non-crystalline InGaZnO₄, Ga atom (neighbours O at 1.90, 1.94, 1.98 and 1.98 Å; H at 1.61 Å; nearest metal In at 2.97 Å; 1.61 Å from the defect) at an O vacancy holding one H (charge -1; as H on metal; the missing O was bonded to 2 In, 1 Ga and 1 Zn; nearest metals In at 2.1 Å, Ga at 2.1 Å, Zn at 2.2 Å, In at 2.3 Å and Zn at 3.3 Å) by LAK ΔSCF on r2SCAN geometries (remark: not checked against measurements; a learned potential made the glass; it may ionize in a larger cell; metals trap two of the electrons, and in HSE06 such forms are almost never as stable as charge +1; without the cell's charged background, about 0.2 eV higher per unit of positive charge) -> gallium 2p core-level binding energy minus its mean value in the film without defects 0.26 eV
amorphous In-Ga-O with In:Ga = 1:1, Ga atom (neighbours O at 1.84, 1.84 and 1.89 Å; H at 1.66 Å; nearest metal Ga at 3.12 Å; 1.66 Å from the defect) at an O vacancy holding one H (charge -1; as H on metal; the missing O was bonded to 1 In and 2 Ga; nearest metals Ga at 1.9 Å, Ga at 2.1 Å, In at 2.2 Å, In at 3.5 Å and Ga at 3.7 Å) by HSE06 ΔSCF on r2SCAN geometries (remark: not checked against measurements; a learned potential made the glass; metals trap two of the electrons, and in HSE06 such forms are almost never as stable as charge +1; without the cell's charged background, about 0.2 eV higher per unit of positive charge) -> gallium 2p core-level binding energy minus its mean value in the film without defects 0.07 eV
wurtzite GaN, P–F defect pair (P_N–Fᵢ), charge +1, atom: Ga with 4 N at 1.89 to 2.42 Å and 1 F at 1.94 Å, 1.9 Å from the defect by PBEsol ΔSCF on r2SCAN geometries (remark: such values missed their lab check, which had only other elements) -> ΔE_B(Ga 2p) relative to the perfect crystal 0.93 eV
a-InGaZnO (In:Ga:Zn = 1:2:1), metal atom (of those within 4 Å) whose 1s level changes most at interstitial H (charge +1) by r2SCAN ΔSCF (remark: not checked against measurements; a learned potential made the glass; without the cell's charged background, about 0.2 eV higher per unit of positive charge; some sites include a lasting rearrangement of the glass) -> Ga 2p core-level shift (CLS) averaged over 5 Ga sites and referenced to the mean Ga binding energy in the defect-free film 0.15 eV, minimum Ga 2p core-level binding-energy shift over 5 Ga sites (relative to the Ga mean in the defect-free film) -0.23 eV, E_b(Ga 2p, highest of 5 Ga sites) − E_b(Ga 2p, defect-free film mean) 0.84 eV, In 3d core-level shift (CLS) averaged over 5 In sites and referenced to the mean In binding energy in the defect-free film 0.24 eV, minimum In 3d core-level binding-energy shift over 5 In sites (relative to the In mean in the defect-free film) 0.04 eV, E_b(In 3d, highest of 5 In sites) − E_b(In 3d, defect-free film mean) 0.42 eV
amorphous In-Ga-Zn oxide (In:Ga:Zn = 2:1:1), Ga atom (neighbours O at 1.84, 1.85 and 1.91 Å; H at 1.62 Å; nearest metal Zn at 2.69 Å; 1.62 Å from the defect) at an O vacancy holding one H (charge +1; as H on metal; the missing O was bonded to 2 Ga and 1 Zn; nearest metals Ga at 1.8 Å, Zn at 1.9 Å, Ga at 2.6 Å, Ga at 2.7 Å and Ga at 3.7 Å) by LAK ΔSCF on r2SCAN geometries (remark: not checked against measurements; a learned potential made the glass; without the cell's charged background, about 0.2 eV higher per unit of positive charge) -> gallium 2p core-level binding energy minus its mean value in the film without defects 0.19 eV
amorphous Ga2O3, Ga atom (neighbours O at 1.86, 1.89, 1.89, 1.97 and 2.04 Å; nearest metal Ga at 2.93 Å; 2.09 Å from the defect) at an O vacancy (charge +2; the missing O was bonded to 3 Ga; nearest metals Ga at 2.1 Å, Ga at 2.1 Å, Ga at 2.3 Å, Ga at 2.7 Å and Ga at 3.1 Å) by r2SCAN ΔSCF (remark: not checked against measurements; a learned potential made the glass; without the cell's charged background, about 0.2 eV higher per unit of positive charge) -> gallium 2p core-level binding energy minus its mean value in the film without defects 0.29 eV
amorphous In-Ga-O with In:Ga = 1:2, Ga atom (neighbours O at 1.87, 1.97, 2.03 and 2.10 Å; H at 1.55 Å; nearest metal Ga at 2.78 Å; 1.55 Å from the defect) at interstitial H (charge -1; as H on metal; nearest metals Ga at 1.5 Å, Ga at 2.2 Å, Ga at 2.8 Å, Ga at 3.1 Å and Ga at 3.7 Å) by HSE06 ΔSCF on r2SCAN geometries (remark: not checked against measurements; a learned potential made the glass; usually not the lowest form at this charge; includes a lasting rearrangement of the glass; without the cell's charged background, about 0.2 eV higher per unit of positive charge) -> gallium 2p core-level binding energy minus its mean value in the film without defects -0.57 eV
amorphous In-Ga-O with In:Ga = 1:5, Ga atom (with a share of the trapped electrons; neighbours O at 1.81, 1.88 and 1.89 Å; nearest metal In at 2.58 Å; 2.74 Å from the defect) at interstitial H (charge -1; as a hydroxyl; nearest metals Ga at 2.6 Å, Ga at 2.6 Å, Ga at 2.7 Å, Ga at 2.8 Å and Ga at 2.8 Å) by LAK ΔSCF on r2SCAN geometries (remark: not checked against measurements; a learned potential made the glass; metals trap two of the electrons, and in HSE06 such forms are almost never as stable as charge +1; includes a lasting rearrangement of the glass; without the cell's charged background, about 0.2 eV higher per unit of positive charge) -> gallium 2p core-level binding energy minus its mean value in the film without defects -0.63 eV